Simulation summary

low-cristobalite SiO2 (101) facet terminated by single silanols at 4.9/nm², O atom (in Cl3MoO; bonded to Mo) of the adsorbed product of the step O-H* + MoOCl4 → O-MoOCl3* + HCl, surface coverage 0.61 nm⁻² by r²SCAN ΔSCF on r²SCAN+rVV10 geometries (remark: its lab check passed, but had no case like this; the product may have lower forms; less sure, as electrons probably drifted into a level that the hole pulls down) => O 1s BE (vs. E_vac of the adsorbate-free surface, one-point calibration to experiment) 538.44 eV, O 1s CLS relative to the substrate component 0.47 eV, O 1s final-state shift vs. the substrate line -1.76 eV